Computed values

Task: estimate the r²SCAN result for Sc$_3$Mo$_2$Si$_3$ (space group P6$_3$/mcm, hexagonal).
Answer: mean energy of a set of vacancies 2.66 eV

Task: estimate the GGA-PBEsol result for hexagonal pentatitanium trisilicide.
Answer: mean energy of a set of vacancies 2.62 eV

Q: What does r²SCAN give for Y4Ni2GaGe4 (space group C2/m)?
A: The mean energy of a set of vacancies is 1.44 eV.

Q: What does r²SCAN give for Ho5Sc3Ir2Al2 (space group F-43m)?
A: The mean energy of a set of vacancies is 1.94 eV.

Q: What does r²SCAN give for MnFe5Al6 (space group Cmmm)?
A: The mean energy of a set of vacancies is 1.66 eV.

Q: What does r²SCAN give for Ni$_7$Si (space group P4/mmm, tetragonal)?
A: The mean energy of a set of vacancies is 1.32 eV.

Task: estimate the r²SCAN result for Ti2Mn3Co (space group P63/mmc).
Answer: mean energy of a set of vacancies 2.15 eV

Q: What does r²SCAN give for Cr3Si-type V$_3$Ni?
A: The mean energy of a set of vacancies is 2.70 eV.

Q: What does r²SCAN give for Ca$_6$Au$_5$Sb (space group Immm, orthorhombic)?
A: The mean energy of a set of vacancies is 0.79 eV.

Task: estimate the r²SCAN result for ScAl (space group Cmcm).
Answer: mean energy of a set of vacancies 1.88 eV

Q: What does r²SCAN give for Y$_2$Cu$_8$InSn (space group P$\bar{4}$m2, tetragonal)?
A: The mean energy of a set of vacancies is 0.14 eV.

Q: What does r²SCAN give for D019 WIr$_3$?
A: The mean energy of a set of vacancies is 2.01 eV.

Q: What does r²SCAN give for HfCoGe (space group Pnma, orthorhombic)?
A: The mean energy of a set of vacancies is 2.18 eV.

Q: What does r²SCAN give for LaNiSb (space group P6$_3$/mmc, hexagonal)?
A: The mean energy of a set of vacancies is 1.85 eV.

Task: estimate the r²SCAN result for Zr$_3$V$_2$MnGe$_3$ (space group Pmmn, orthorhombic).
Answer: mean energy of a set of vacancies 2.47 eV

Task: estimate the r²SCAN result for LaCuGe (space group P6$_3$/mmc, hexagonal).
Answer: mean energy of a set of vacancies 2.06 eV

Task: estimate the r²SCAN result for Ca$_3$Cd$_8$ (space group Immm, orthorhombic).
Answer: mean energy of a set of vacancies 0.94 eV

Task: estimate the r²SCAN result for Sr$_5$Sn$_3$ (space group I4/mcm, tetragonal).
Answer: mean energy of a set of vacancies 1.36 eV

Task: estimate the r²SCAN result for La$_8$Mg$_3$AgSi$_8$ (space group P4/m, tetragonal).
Answer: mean energy of a set of vacancies 1.88 eV

Q: What does r²SCAN give for ThTcCoSi$_2$ (space group I$\bar{4}$m2, tetragonal)?
A: The mean energy of a set of vacancies is 2.32 eV.

Task: estimate the r²SCAN result for CrSi2-type tantalum digermanide.
Answer: mean energy of a set of vacancies 1.10 eV

Task: estimate the r²SCAN result for γ2-Mn$_5$Al$_8$.
Answer: mean energy of a set of vacancies 0.56 eV

Q: What does r²SCAN give for Fe$_3$Al$_8$ (space group C2/c, monoclinic)?
A: The mean energy of a set of vacancies is 1.30 eV.

Q: What does r²SCAN give for Sc$_2$Fe$_3$Co (space group R$\bar{3}$m, rhombohedral)?
A: The mean energy of a set of vacancies is 3.01 eV.